Computed values

Calculations on Fe2TiO5 (ferric titanate) [#63] with r2SCAN+U yield a mean atoms-in-molecules (AIM) basin volume for Fe of 7.9 Å3, a mean atoms-in-molecules (AIM) basin volume for Ti of 7.1 Å3 and a mean atoms-in-molecules (AIM) basin volume for O of 13.8 Å3.
Calculations on Ti4Nb4Pt [#69] with r2SCAN yield a mean atoms-in-molecules (AIM) basin volume for Ti of 12.3 Å3, a mean atoms-in-molecules (AIM) basin volume for Nb of 19.5 Å3 and a mean atoms-in-molecules (AIM) basin volume for Pt of 27.2 Å3.
Calculations on TaZn16 [#63] with r2SCAN yield a mean atoms-in-molecules (AIM) basin volume for Ta of 16.2 Å3 and a mean atoms-in-molecules (AIM) basin volume for Zn of 14.3 Å3.
Calculations on Pd5B2 [C2/c] with r2SCAN yield a mean atoms-in-molecules (AIM) basin volume for Pd of 14.6 Å3 and a mean atoms-in-molecules (AIM) basin volume for B of 6.8 Å3.